Relaxed structures from a DFT study of Ge on Al's site next to Zn on Al's site in AlN (P63mc)

They can include metastable forms and reference structures, such as a clean host or a free molecule. Learned potentials proposed many of the starting structures, and made any amorphous part.

A periodic cell (Al148GeN150Zn, charge +1, net moment 1 μB), relaxed in DD-r2SCAN (23.6% exact exchange):
300
Lattice="15.468 0 0 -7.734 13.3956 0 0 0 14.8518" pbc="T T T"
Al 0.006 1.792 -0.001
Al 9.268 1.815 0.005
Al 12.4 1.8 0.006
Al 10.832 4.475 0.001
Al -3.098 7.137 -0.001
Al 3.095 7.131 -0.001
Al -1.562 9.804 -0.001
Al 1.557 9.788 0.002
Al 4.643 9.796 0.003
Al 7.738 9.821 0
Ge 3.112 12.498 -0.001
Al 6.217 12.517 0.006
N -0.003 1.787 1.89
N 3.09 1.788 1.89
N 6.178 1.797 1.892
N 9.291 1.793 1.891
N 12.374 1.783 1.889
N -1.547 4.463 1.889
N 1.544 4.465 1.889
N 4.635 4.469 1.89
N 7.734 4.465 1.889
N 10.831 4.466 1.892
N -3.095 7.139 1.891
N 0 7.144 1.889
N 3.093 7.142 1.89
N 6.185 7.146 1.888
N 9.281 7.144 1.89
N -4.642 9.823 1.89
N -1.551 9.811 1.893
N 1.552 9.816 1.889
N 4.638 9.827 1.889
N 7.732 9.825 1.89
N -6.195 12.505 1.89
N -3.109 12.506 1.892
N 3.104 12.504 1.871
N 6.187 12.505 1.89
N -0.003 12.505 2.079
Al 1.545 0.895 2.476
Al 4.633 0.897 2.477
Al 10.831 0.921 2.493
Al 13.927 0.897 2.483
Al 7.727 0.964 2.485
Al 0 3.574 2.476
Al 3.091 3.574 2.475
Al 6.18 3.585 2.475
Al 9.284 3.589 2.478
Al 12.377 3.579 2.479
Al -1.548 6.249 2.475
Al 1.545 6.248 2.476
Al 4.64 6.251 2.477
Al 7.734 6.253 2.474
Al 10.827 6.253 2.477
Al -3.103 8.919 2.476
Al -0.005 8.922 2.479
Al 3.099 8.916 2.481
Al 6.192 8.926 2.477
Al 9.28 8.929 2.475
Al -4.655 11.608 2.475
Al -1.613 11.574 2.482
Al 1.582 11.564 2.497
Al 4.673 11.596 2.492
Al 7.738 11.607 2.48
N 1.545 0.893 4.366
N 4.639 0.894 4.367
N 7.734 0.896 4.367
N 10.828 0.887 4.368
N 13.92 0.893 4.368
N -0.001 3.572 4.366
N 3.092 3.573 4.365
N 6.186 3.574 4.366
N 9.281 3.571 4.367
N 12.373 3.57 4.367
N -1.547 6.251 4.365
N 1.546 6.252 4.366
N 4.64 6.253 4.366
N 7.733 6.252 4.364
N 10.826 6.251 4.367
N -3.095 8.93 4.366
N 0.002 8.932 4.367
N 3.094 8.932 4.368
N 6.184 8.932 4.366
N 9.279 8.931 4.365
N -4.643 11.61 4.365
N -1.548 11.609 4.366
N 1.554 11.612 4.367
N 4.635 11.613 4.366
N 7.73 11.61 4.367
Al 0.002 1.788 4.953
Al 3.09 1.788 4.951
Al 6.178 1.792 4.956
Al 9.283 1.791 4.96
Al 12.379 1.789 4.958
Al -1.546 4.466 4.952
Al 1.546 4.465 4.951
Al 4.638 4.467 4.952
Al 7.732 4.468 4.952
Al 10.828 4.467 4.954
Al -3.095 7.143 4.952
Al -0.001 7.141 4.952
Al 3.093 7.141 4.954
Al 6.187 7.144 4.952
Al 9.279 7.145 4.951
Al -4.643 9.823 4.951
Al -1.549 9.816 4.955
Al 1.546 9.814 4.961
Al 4.641 9.82 4.958
Al 7.734 9.822 4.953
Al -6.189 12.504 4.953
Al -3.102 12.507 4.954
Al -0.004 12.505 4.957
Al 3.099 12.506 4.974
Al 6.19 12.505 4.959
N -0.001 1.786 6.843
N 3.093 1.786 6.84
N 6.188 1.785 6.843
N 9.28 1.785 6.846
N 12.373 1.785 6.845
N -1.548 4.465 6.842
N 1.546 4.466 6.841
N 4.64 4.465 6.841
N 7.734 4.465 6.841
N 10.827 4.465 6.842
N -3.094 7.144 6.841
N 0 7.145 6.841
N 3.093 7.146 6.842
N 6.187 7.145 6.842
N 9.28 7.144 6.841
N -4.641 9.824 6.84
N -1.547 9.825 6.842
N 1.546 9.826 6.846
N 4.64 9.825 6.845
N 7.733 9.824 6.842
N -6.188 12.503 6.842
N -3.093 12.502 6.842
N 0.001 12.502 6.841
N 6.185 12.502 6.845
N 3.092 12.502 6.854
Al 1.547 0.894 7.426
Al 4.638 0.894 7.426
Al 7.732 0.893 7.432
Al 10.828 0.897 7.433
Al 13.923 0.894 7.429
Al 0 3.573 7.426
Al 3.093 3.573 7.426
Al 6.186 3.574 7.427
Al 9.279 3.576 7.428
Al 12.374 3.575 7.428
Al -1.548 6.251 7.426
Al 1.546 6.25 7.426
Al 4.64 6.251 7.426
Al 7.734 6.252 7.426
Al 10.827 6.252 7.426
Al -3.096 8.93 7.426
Al -0.002 8.928 7.428
Al 3.094 8.928 7.429
Al 6.189 8.929 7.428
Al 9.281 8.93 7.426
Al -4.642 11.608 7.426
Al -1.549 11.609 7.431
Al 1.542 11.609 7.437
Al 4.643 11.607 7.433
Al 7.736 11.609 7.427
N 1.547 0.893 9.317
N 4.639 0.893 9.315
N 7.733 0.891 9.324
N 10.828 0.895 9.323
N 13.921 0.894 9.32
N 0 3.573 9.317
N 3.093 3.572 9.316
N 6.187 3.573 9.316
N 9.28 3.573 9.317
N 12.374 3.573 9.318
N -1.547 6.251 9.316
N 1.546 6.251 9.317
N 4.64 6.252 9.316
N 7.734 6.251 9.317
N 10.827 6.252 9.315
N -3.095 8.93 9.315
N -0.001 8.929 9.317
N 3.094 8.93 9.319
N 6.187 8.93 9.319
N 9.281 8.93 9.316
N -4.641 11.609 9.315
N -1.546 11.611 9.322
N 1.543 11.61 9.329
N 4.642 11.608 9.324
N 7.734 11.609 9.318
Al 0.003 1.788 9.9
Al 3.093 1.787 9.9
Al 6.182 1.789 9.9
Al 9.279 1.791 9.898
Al 12.378 1.79 9.899
Al -1.546 4.467 9.9
Al 1.547 4.465 9.9
Al 4.639 4.465 9.899
Al 7.732 4.466 9.901
Al 10.827 4.468 9.899
Al -3.094 7.144 9.899
Al -0.001 7.142 9.901
Al 3.093 7.141 9.9
Al 6.187 7.142 9.9
Al 9.281 7.144 9.9
Al -4.641 9.823 9.901
Al -1.55 9.82 9.899
Al 1.545 9.817 9.899
Al 4.642 9.819 9.9
Al 7.736 9.822 9.9
Al -6.186 12.503 9.899
Al -3.098 12.504 9.9
Al -0.006 12.504 9.914
Al 3.095 12.503 9.891
Al 6.193 12.504 9.898
N 0 1.787 11.792
N 3.092 1.787 11.792
N 6.182 1.79 11.788
N 9.287 1.79 11.791
N 12.375 1.787 11.796
N -1.547 4.465 11.792
N 1.546 4.465 11.791
N 4.638 4.466 11.79
N 7.734 4.465 11.794
N 10.829 4.466 11.79
N -3.094 7.142 11.789
N 0 7.143 11.792
N 3.093 7.143 11.791
N 6.187 7.144 11.792
N 9.28 7.144 11.791
N -4.641 9.823 11.792
N -1.548 9.816 11.787
N 1.547 9.818 11.792
N 4.641 9.824 11.797
N 7.734 9.823 11.792
N -6.189 12.504 11.79
N -3.1 12.505 11.788
N 0 12.502 11.82
N 3.1 12.505 11.787
N 6.189 12.504 11.794
Al 10.829 0.896 12.339
Al 1.559 11.601 12.346
Al 4.647 11.609 12.341
Al 1.548 0.894 12.374
Al 4.638 0.894 12.375
Al 7.73 0.913 12.378
Al 13.927 0.896 12.371
Al 0.001 3.574 12.373
Al 3.093 3.573 12.374
Al 6.183 3.576 12.377
Al 9.283 3.58 12.374
Al 12.375 3.578 12.371
Al 1.546 6.249 12.374
Al 4.64 6.25 12.374
Al -1.548 6.251 12.373
Al 7.735 6.252 12.374
Al 10.827 6.253 12.373
Al -3.097 8.926 12.376
Al -0.005 8.927 12.372
Al 3.095 8.922 12.374
Al 6.192 8.927 12.372
Al 9.282 8.929 12.375
Al -4.644 11.609 12.376
Al -1.567 11.598 12.377
Al 7.739 11.608 12.371
N 1.543 0.893 14.266
N 4.637 0.894 14.268
N 10.832 0.868 14.27
N 13.922 0.893 14.267
N 7.736 1.006 14.257
N -0.002 3.572 14.266
N 3.091 3.574 14.267
N 6.178 3.589 14.267
N 9.296 3.583 14.267
N 12.372 3.567 14.266
N -1.548 6.25 14.266
N 1.546 6.251 14.266
N 4.641 6.254 14.265
N 7.735 6.254 14.266
N 10.827 6.25 14.265
N -3.104 8.912 14.267
N 0.003 8.934 14.267
N 3.103 8.917 14.268
N 6.187 8.936 14.266
N 9.278 8.929 14.266
N -1.644 11.549 14.257
N -4.662 11.608 14.267
N 1.661 11.566 14.254
N 4.643 11.622 14.269
N 7.727 11.608 14.264
Zn -0.027 12.513 14.697
Al 3.091 1.788 14.849
Al 6.174 1.805 14.849
Al -1.544 4.467 14.849
Al 1.545 4.465 14.85
Al 4.635 4.471 14.85
Al 7.733 4.468 14.847
Al -0.001 7.14 14.849
Al 6.188 7.142 14.848
Al 9.282 7.144 14.85
Al -4.642 9.821 14.848
Al -6.193 12.504 14.85
Al -3.116 12.501 14.849

A periodic cell (Al148GeN150Zn), relaxed in DD-r2SCAN (23.6% exact exchange):
300
Lattice="15.468 0 0 -7.734 13.3956 0 0 0 14.8518" pbc="T T T"
Al 0.006 1.791 0.001
Al 9.249 1.801 0.004
Al 12.392 1.795 0.007
Al -1.546 4.467 -0.001
Al 1.546 4.465 0
Al 4.637 4.467 0
Al 10.829 4.471 0.003
Al -3.096 7.141 0.001
Al 3.093 7.135 0.001
Al 9.282 7.144 -0.001
Al 1.553 9.807 0.005
Al 4.639 9.8 0.004
Al 7.738 9.822 0.001
Al -6.189 12.504 0
Zn -0.035 12.515 0.026
Ge 3.094 12.492 0
Al 6.212 12.516 0.009
N -0.003 1.786 1.891
N 3.092 1.787 1.891
N 6.186 1.789 1.894
N 9.284 1.787 1.893
N 12.372 1.783 1.891
N -1.548 4.464 1.89
N 1.545 4.466 1.891
N 4.638 4.468 1.892
N 7.734 4.465 1.889
N 10.829 4.465 1.894
N -3.095 7.141 1.893
N 0 7.145 1.89
N 3.093 7.144 1.893
N 6.186 7.146 1.89
N 9.28 7.144 1.891
N -4.642 9.823 1.89
N -1.549 9.82 1.895
N 1.552 9.824 1.893
N 4.639 9.826 1.889
N 7.732 9.824 1.892
N -6.192 12.504 1.892
N -3.098 12.502 1.893
N 3.098 12.502 1.873
N 6.185 12.504 1.892
N 0.002 12.502 2.035
Al 1.548 0.894 2.475
Al 4.643 0.891 2.472
Al 7.728 0.89 2.49
Al 10.822 0.915 2.489
Al 13.924 0.896 2.482
Al 0 3.574 2.476
Al 3.093 3.572 2.475
Al 6.185 3.571 2.473
Al 9.279 3.575 2.476
Al 12.374 3.577 2.478
Al 4.64 6.25 2.477
Al -1.547 6.253 2.475
Al 1.545 6.251 2.476
Al 7.734 6.25 2.474
Al 10.827 6.252 2.477
Al -3.094 8.931 2.474
Al -0.005 8.933 2.475
Al 3.091 8.926 2.481
Al 6.19 8.927 2.477
Al 9.283 8.93 2.474
Al -4.639 11.61 2.473
Al -1.549 11.611 2.487
Al 1.52 11.598 2.502
Al 4.661 11.598 2.49
Al 7.739 11.608 2.48
N 1.544 0.893 4.366
N 4.639 0.894 4.367
N 7.734 0.911 4.387
N 10.828 0.887 4.368
N 13.92 0.893 4.369
N -0.001 3.572 4.367
N 3.092 3.573 4.366
N 6.185 3.577 4.366
N 9.283 3.574 4.367
N 12.374 3.57 4.367
N -1.547 6.25 4.366
N 1.546 6.251 4.366
N 4.64 6.253 4.367
N 7.733 6.252 4.365
N 10.826 6.251 4.367
N -3.097 8.927 4.367
N 0.002 8.931 4.368
N 3.096 8.928 4.369
N 6.185 8.932 4.367
N 9.278 8.93 4.366
N -4.646 11.609 4.366
N -1.561 11.601 4.385
N 1.568 11.603 4.386
N 4.639 11.612 4.367
N 7.73 11.61 4.368
Al 3.094 1.786 4.949
Al 4.639 4.466 4.95
Al 7.732 4.466 4.95
Al -4.641 9.824 4.949
Al -0.003 12.504 4.928
Al 0.001 1.788 4.953
Al 6.184 1.791 4.953
Al 9.278 1.79 4.958
Al 12.375 1.787 4.956
Al -1.547 4.466 4.952
Al 1.546 4.465 4.951
Al 10.827 4.467 4.952
Al -3.095 7.144 4.95
Al -0.001 7.145 4.95
Al 3.093 7.142 4.952
Al 6.187 7.143 4.951
Al 9.28 7.144 4.95
Al -1.551 9.821 4.954
Al 1.549 9.818 4.959
Al 4.64 9.821 4.956
Al 7.734 9.823 4.952
Al -6.188 12.503 4.951
Al -3.098 12.502 4.953
Al 3.096 12.501 4.972
Al 6.189 12.504 4.957
N -0.001 1.786 6.843
N 3.09 1.788 6.839
N 6.183 1.789 6.843
N 9.285 1.788 6.846
N 12.375 1.787 6.844
N -1.547 4.465 6.842
N 1.545 4.465 6.842
N 4.639 4.467 6.841
N 7.734 4.466 6.84
N 10.828 4.466 6.842
N -3.094 7.143 6.841
N -0.001 7.142 6.84
N 3.093 7.144 6.843
N 6.187 7.145 6.842
N 9.28 7.144 6.842
N -4.642 9.823 6.84
N -1.548 9.819 6.844
N 1.548 9.82 6.847
N 4.641 9.824 6.845
N 7.733 9.823 6.843
N -6.19 12.503 6.841
N -3.099 12.504 6.843
N 0.001 12.502 6.831
N 6.186 12.503 6.845
N 3.098 12.504 6.855
Al 1.547 0.893 7.426
Al 4.637 0.894 7.423
Al 7.731 0.891 7.418
Al 10.828 0.897 7.431
Al 13.922 0.894 7.428
Al 0 3.573 7.427
Al 3.093 3.572 7.425
Al 6.186 3.574 7.425
Al 9.28 3.575 7.426
Al 12.374 3.574 7.427
Al -1.548 6.252 7.426
Al 1.546 6.251 7.426
Al 4.64 6.251 7.427
Al 7.734 6.251 7.427
Al 10.827 6.252 7.426
Al -3.096 8.93 7.425
Al -0.002 8.928 7.425
Al 3.093 8.929 7.429
Al 6.188 8.929 7.428
Al 9.281 8.93 7.426
Al -4.642 11.609 7.425
Al -1.547 11.61 7.416
Al 1.541 11.61 7.423
Al 4.643 11.608 7.433
Al 7.735 11.609 7.427
N 1.546 0.893 9.317
N 4.637 0.895 9.31
N 7.733 0.893 9.31
N 10.83 0.896 9.319
N 13.921 0.894 9.32
N -0.001 3.573 9.318
N 3.092 3.573 9.316
N 6.186 3.575 9.314
N 9.28 3.575 9.315
N 12.374 3.573 9.318
N -1.548 6.251 9.317
N 1.546 6.251 9.317
N 4.64 6.252 9.317
N 7.733 6.252 9.318
N 10.827 6.252 9.316
N -3.097 8.929 9.313
N 0 8.928 9.313
N 3.095 8.93 9.319
N 6.187 8.93 9.32
N 9.28 8.93 9.317
N -4.644 11.608 9.313
N -1.548 11.61 9.308
N 1.545 11.609 9.315
N 4.643 11.608 9.323
N 7.734 11.609 9.318
Al 0.002 1.787 9.901
Al 3.094 1.786 9.901
Al 6.184 1.786 9.895
Al 9.276 1.788 9.894
Al 12.375 1.789 9.9
Al -1.547 4.467 9.901
Al 1.547 4.466 9.901
Al 4.64 4.464 9.901
Al 7.732 4.465 9.902
Al 10.826 4.467 9.901
Al -3.095 7.146 9.901
Al -0.001 7.145 9.902
Al 3.093 7.143 9.902
Al 6.187 7.142 9.902
Al 9.281 7.144 9.901
Al -4.64 9.824 9.902
Al -1.549 9.824 9.894
Al 1.543 9.821 9.896
Al 4.64 9.82 9.901
Al 7.736 9.823 9.901
Al -6.185 12.503 9.901
Al -3.095 12.504 9.894
Al -0.006 12.504 9.901
Al 3.091 12.503 9.888
Al 6.191 12.503 9.9
N -0.001 1.787 11.793
N 3.091 1.788 11.791
N 6.18 1.79 11.777
N 9.287 1.789 11.781
N 12.375 1.787 11.796
N -1.547 4.465 11.793
N 1.546 4.466 11.792
N 4.638 4.467 11.791
N 7.733 4.464 11.794
N 10.828 4.466 11.791
N -3.095 7.143 11.79
N 0 7.144 11.793
N 3.093 7.144 11.792
N 6.186 7.144 11.794
N 9.28 7.144 11.793
N -4.641 9.824 11.792
N -1.548 9.816 11.777
N 1.546 9.82 11.785
N 4.64 9.824 11.798
N 7.734 9.823 11.793
N -6.19 12.504 11.791
N -3.101 12.507 11.777
N -0.001 12.503 11.79
N 3.099 12.506 11.779
N 6.188 12.503 11.795
Al 10.823 0.893 12.34
Al 4.64 11.611 12.345
Al 1.549 0.893 12.376
Al 4.642 0.891 12.374
Al 7.728 0.9 12.383
Al 13.924 0.895 12.374
Al 0.001 3.574 12.375
Al 3.094 3.572 12.377
Al 6.184 3.568 12.378
Al 9.281 3.572 12.376
Al 12.373 3.576 12.373
Al 4.639 6.249 12.377
Al 7.734 6.25 12.377
Al -1.548 6.253 12.376
Al 1.545 6.251 12.376
Al 10.828 6.252 12.376
Al -3.091 8.931 12.378
Al -0.006 8.934 12.372
Al 3.088 8.928 12.376
Al 6.19 8.928 12.374
Al 9.283 8.93 12.377
Al -4.637 11.612 12.378
Al -1.557 11.606 12.383
Al 1.546 11.609 12.353
Al 7.738 11.608 12.374
N 7.733 1.005 14.229
N -1.645 11.55 14.228
N 1.663 11.565 14.232
N 1.543 0.894 14.268
N 4.636 0.894 14.266
N 10.831 0.867 14.268
N 13.921 0.894 14.269
N -0.002 3.573 14.267
N 3.09 3.574 14.268
N 6.177 3.588 14.268
N 9.297 3.581 14.267
N 12.372 3.566 14.267
N -1.547 6.249 14.268
N 10.828 6.249 14.268
N 1.545 6.251 14.268
N 4.64 6.253 14.268
N 7.735 6.253 14.268
N -3.102 8.912 14.268
N 0.003 8.936 14.266
N 3.101 8.917 14.269
N 6.186 8.936 14.267
N 9.278 8.929 14.268
N -4.662 11.61 14.267
N 4.642 11.624 14.271
N 7.726 11.609 14.267
Al 6.189 1.791 14.847
Al 7.732 4.463 14.847
Al -0.002 7.148 14.85
Al -4.638 9.824 14.848
Al -1.559 9.828 14.85
Al -3.096 12.494 14.847
Al 3.097 1.785 14.85
Al 6.188 7.141 14.85

A periodic cell (Al148GeN150Zn, charge -2), relaxed in DD-r2SCAN (23.6% exact exchange):
300
Lattice="15.468 0 0 -7.734 13.3956 0 0 0 14.8518" pbc="T T T"
Al -0.009 1.783 0
Al 3.094 1.785 0.001
Al 1.545 4.462 0.002
Al 4.64 4.469 0
Al 7.735 4.461 -0.001
Al -3.094 7.146 -0.001
Al -4.64 9.826 0.002
Zn 4.627 9.854 0.02
Ge 3.07 12.528 0.049
N -0.008 1.782 1.894
N 3.094 1.785 1.892
N 6.197 1.779 1.891
N 9.298 1.776 1.89
N 12.357 1.775 1.885
N -1.548 4.463 1.888
N 1.546 4.462 1.893
N 4.64 4.463 1.892
N 7.735 4.459 1.89
N 10.827 4.464 1.89
N -3.094 7.145 1.891
N 0 7.145 1.888
N 6.189 7.14 1.892
N 9.282 7.144 1.891
N 3.091 7.15 1.896
N -4.638 9.824 1.894
N -1.548 9.825 1.892
N 1.546 9.844 1.89
N 7.738 9.823 1.896
N -6.189 12.503 1.889
N -3.092 12.503 1.888
N 0.02 12.492 1.889
N 6.171 12.495 1.899
N 4.645 9.838 2.043
Al 1.542 0.891 2.472
Al 4.645 0.892 2.472
Al 7.755 0.88 2.477
Al 13.902 0.88 2.48
Al -0.003 3.569 2.473
Al 3.094 3.572 2.473
Al 6.19 3.569 2.471
Al 9.282 3.562 2.475
Al 12.373 3.562 2.472
Al 7.731 6.25 2.47
Al 10.827 6.249 2.473
Al -1.545 6.252 2.47
Al 1.55 6.256 2.47
Al 4.639 6.26 2.47
Al -3.091 8.932 2.475
Al 0.01 8.938 2.471
Al 6.18 8.933 2.487
Al 9.278 8.932 2.474
Al 3.099 8.953 2.491
Al -4.641 11.611 2.471
Al -1.537 11.613 2.474
Al 7.724 11.609 2.474
Al 10.83 0.891 2.589
Al 1.554 11.604 2.59
Al 4.666 11.588 2.637
N 3.112 12.494 2.8
N 1.551 0.895 4.365
N 4.637 0.895 4.364
N 7.731 0.894 4.374
N 13.925 0.898 4.377
N 0.002 3.574 4.365
N 3.093 3.571 4.366
N 6.184 3.572 4.364
N 9.267 3.594 4.366
N 12.389 3.595 4.364
N 1.543 6.243 4.364
N 4.641 6.246 4.367
N 7.738 6.247 4.363
N -1.549 6.251 4.362
N 10.829 6.253 4.364
N -3.096 8.928 4.366
N -0.016 8.906 4.365
N 3.078 8.918 4.397
N 6.217 8.896 4.388
N 9.288 8.928 4.367
N -4.639 11.609 4.363
N -1.575 11.611 4.365
N 7.764 11.611 4.369
N 10.827 1.037 4.493
N 1.425 11.539 4.494
N 4.768 11.55 4.538
Al 3.098 12.502 4.742
Al 0.003 1.788 4.947
Al 3.094 1.787 4.949
Al 6.185 1.787 4.946
Al -1.542 4.473 4.948
Al 1.547 4.464 4.948
Al 4.639 4.464 4.947
Al 7.729 4.471 4.948
Al 10.828 4.463 4.944
Al -3.093 7.144 4.947
Al -0.004 7.135 4.947
Al 9.28 7.144 4.946
Al -4.639 9.824 4.947
Al -1.546 9.824 4.944
Al -6.177 12.503 4.949
Al -3.103 12.504 4.949
Al 9.264 1.819 4.987
Al 12.392 1.819 4.988
Al 3.09 7.138 4.95
Al 6.194 7.131 4.953
Al 1.524 9.79 4.992
Al 4.662 9.784 4.973
Al 7.736 9.823 4.951
Al -0.036 12.501 4.986
Al 6.233 12.506 5
N 0.013 1.795 6.839
N 3.093 1.787 6.841
N 6.174 1.793 6.837
N -1.542 4.471 6.841
N 1.548 4.463 6.84
N 4.638 4.461 6.839
N 7.728 4.469 6.841
N 10.827 4.469 6.838
N -3.094 7.144 6.841
N -0.004 7.136 6.839
N 3.092 7.124 6.841
N 6.19 7.131 6.845
N 9.281 7.143 6.84
N -4.64 9.824 6.841
N -1.552 9.822 6.837
N 7.741 9.823 6.844
N -6.177 12.506 6.842
N -3.102 12.505 6.841
N 3.089 12.506 6.783
N 9.253 1.807 6.868
N 12.401 1.807 6.869
N 1.539 9.791 6.872
N 4.644 9.786 6.863
N -0.033 12.517 6.867
N 6.224 12.521 6.878
Al 4.632 11.611 7.347
Al 1.549 0.894 7.427
Al 4.637 0.894 7.426
Al 7.719 0.901 7.429
Al 10.827 0.884 7.36
Al 13.936 0.903 7.434
Al 0.002 3.574 7.426
Al 3.093 3.572 7.426
Al 6.185 3.574 7.425
Al 9.277 3.583 7.429
Al 12.377 3.584 7.431
Al 1.545 6.248 7.425
Al 4.641 6.246 7.425
Al -1.547 6.252 7.428
Al 7.734 6.25 7.428
Al 10.827 6.252 7.425
Al -3.095 8.93 7.424
Al -0.01 8.922 7.429
Al 3.095 8.913 7.425
Al 6.193 8.922 7.426
Al 9.282 8.93 7.425
Al -4.641 11.609 7.429
Al -1.558 11.607 7.429
Al 1.554 11.615 7.358
Al 7.747 11.607 7.434
N 1.549 0.894 9.318
N 4.637 0.893 9.318
N 7.719 0.901 9.307
N 10.827 0.905 9.271
N 13.934 0.903 9.31
N 0 3.574 9.318
N 3.093 3.572 9.318
N 6.185 3.574 9.317
N 9.279 3.589 9.313
N 12.374 3.589 9.314
N 1.542 6.248 9.315
N 4.641 6.246 9.312
N -1.549 6.252 9.319
N 7.736 6.251 9.317
N 10.827 6.255 9.317
N -3.098 8.929 9.316
N -0.017 8.92 9.311
N 3.094 8.916 9.304
N 6.198 8.923 9.311
N 9.285 8.928 9.314
N -4.642 11.609 9.32
N -1.563 11.603 9.313
N 1.535 11.607 9.267
N 4.645 11.607 9.265
N 7.748 11.605 9.314
Al 3.091 12.503 9.823
Al 0.001 1.787 9.906
Al 3.092 1.786 9.905
Al 6.184 1.788 9.904
Al 9.278 1.789 9.861
Al 12.376 1.789 9.863
Al -1.547 4.467 9.905
Al 1.546 4.467 9.904
Al 4.64 4.467 9.905
Al 7.732 4.468 9.905
Al 10.826 4.469 9.903
Al -3.095 7.145 9.904
Al -0.001 7.144 9.906
Al 3.094 7.142 9.899
Al 6.185 7.145 9.901
Al 9.279 7.146 9.905
Al -4.643 9.823 9.904
Al -1.55 9.822 9.903
Al 1.545 9.82 9.856
Al 4.64 9.824 9.87
Al 7.735 9.822 9.901
Al -6.189 12.502 9.908
Al -3.096 12.502 9.905
Al -0.004 12.503 9.861
Al 6.186 12.501 9.861
N 9.264 1.797 11.743
N 12.388 1.795 11.745
N 1.539 9.811 11.729
N -0.018 12.512 11.744
N 3.08 12.511 11.699
N 6.196 12.511 11.741
N 0.003 1.789 11.793
N 3.092 1.786 11.795
N 6.181 1.789 11.793
N -1.546 4.468 11.794
N 1.546 4.464 11.793
N 4.639 4.463 11.794
N 7.731 4.467 11.793
N 10.826 4.467 11.792
N -3.095 7.145 11.794
N -0.001 7.143 11.794
N 3.093 7.133 11.778
N 6.185 7.138 11.781
N 9.279 7.146 11.795
N -4.641 9.824 11.793
N -1.55 9.824 11.79
N 4.637 9.819 11.753
N 7.738 9.828 11.78
N -6.188 12.504 11.796
N -3.098 12.503 11.794
Al 10.825 0.899 12.286
Al 1.542 11.604 12.282
Al 4.627 11.622 12.305
Al 1.543 0.893 12.381
Al 4.64 0.893 12.379
Al 7.74 0.889 12.355
Al 13.914 0.886 12.361
Al -0.001 3.571 12.38
Al 3.093 3.573 12.38
Al 6.186 3.573 12.379
Al 9.279 3.564 12.372
Al 12.373 3.564 12.371
Al -1.546 6.253 12.381
Al 1.551 6.254 12.382
Al 4.638 6.257 12.379
Al 7.727 6.255 12.383
Al 10.824 6.251 12.381
Al -3.093 8.933 12.38
Al 0.01 8.939 12.373
Al 3.087 8.935 12.368
Al 6.18 8.936 12.384
Al 9.273 8.935 12.383
Al -4.644 11.61 12.38
Al -1.54 11.614 12.371
Al 7.717 11.611 12.371
N 10.822 0.983 14.128
N 1.486 11.573 14.126
N 4.634 11.73 14.133
N 2.992 8.879 14.216
N 6.276 8.88 14.229
N 1.546 0.895 14.271
N 4.641 0.894 14.269
N 7.74 0.889 14.254
N 13.923 0.907 14.258
N 0 3.57 14.27
N 3.094 3.569 14.27
N 6.185 3.567 14.27
N 9.276 3.572 14.264
N 12.377 3.578 14.263
N 1.539 6.233 14.27
N 4.638 6.248 14.269
N 7.739 6.236 14.27
N -1.549 6.252 14.269
N 10.827 6.252 14.27
N -3.095 8.933 14.269
N -0.021 8.929 14.263
N 9.296 8.935 14.271
N -4.644 11.613 14.27
N -1.551 11.615 14.264
N 7.721 11.616 14.265
Al 6.198 1.779 14.849
Al 9.296 1.777 14.842
Al 12.36 1.779 14.835
Al -1.548 4.464 14.849
Al 10.825 4.461 14.847
Al 0.004 7.149 14.846
Al 9.275 7.147 14.849
Al 3.086 7.161 14.846
Al 6.189 7.156 14.847
Al -1.546 9.828 14.849
Al 1.549 9.83 14.833
Al 7.723 9.819 14.848
Al -6.201 12.5 14.849
Al 0.023 12.492 14.84
Al 6.15 12.503 14.847
Al -3.093 12.503 14.85
